With transition-state theory on r2SCAN+rVV10, we obtain for the reaction Si-Si + HCl → Si-Cl + H-Si of one molecule with one Si-Si bond in hydrogenated amorphous silicon carbide (a-SiC:H, 42 at.% H, Si₄₀C₄₄H₆₀ cell) (at one 2.28 Å bond picked for a low transition state, with the attacked Si bonded to 2 C and 2 Si, and the leaving Si to 3 C and 1 Si at angles of 103°, 112° and 117° to the bond) (remark: not checked against measurements; the glass is a bond-switching model; other bonds change too; no tunnelling or back reaction) a decadic logarithm of the kinetic prefactor in s⁻¹ with the zero-point vibrational term at 25 °C of 13.5, a base-10 logarithm of the unimolecular rate constant in s⁻¹ for reaction of the pre-reactive complex at 400 °C of 5.8, a log10 of the reaction rate per bond in s⁻¹ at 400 °C, in equilibrium with the gas at 1 bar of -3.1, a decadic logarithm of the kinetic prefactor in s⁻¹ with the zero-point vibrational term at 400 °C of 12.9, a base-10 logarithm of the unimolecular rate constant in s⁻¹ for reaction of the pre-reactive complex at 900 °C of 8.7 and a log10 of the reaction rate per bond in s⁻¹ at 900 °C, in equilibrium with the gas at 1 bar of 0.7.